Calculations on FeNaI4 [I-4] with PBEsol (remark: not the ground state) yield a V/N of 43 Å3/atom.
Calculations on Ga5P4Bi [R3m] with r2SCAN+SOC yield a V/N of 22 Å3/atom.
With LDA, we obtain for ZrNiSi4 [R-3m] a V/N of 15 Å3/atom.
With HSE06, we obtain for AlGaIn2Sb4 [R3m] a V/N of 32 Å3/atom.
Calculations on AlIn2Ti3 [P4/mmm] with r²SCAN yield a V/N of 18 Å3/atom.
Calculations on Au2GaAlSe4 [I-42m] with r2SCAN+D4+SOC yield a V/N of 24 Å3/atom.
Calculations on InKRb2I2Br2 [P2/m] with LAK yield a V/N of 44 Å3/atom.
With HSE06, we obtain for Sn4STe3 [C2/m] a V/N of 30 Å3/atom.
With r²SCAN, we obtain for GaB2P2Sb [P3m1] a V/N of 17 Å3/atom.
Calculations on CuPN2 [I-42d] with PET-OMat-S+D3(BJ) (machine-learned potential) yield a V/N of 9 Å3/atom.
Calculations on Bi4Ga4CdTe [R3m] with PET-OMat-S+D3(BJ) (machine-learned potential) yield a V/N of 33 Å3/atom.
Calculations on TaMo [Cmmm] with LAK yield a V/N of 18 Å3/atom.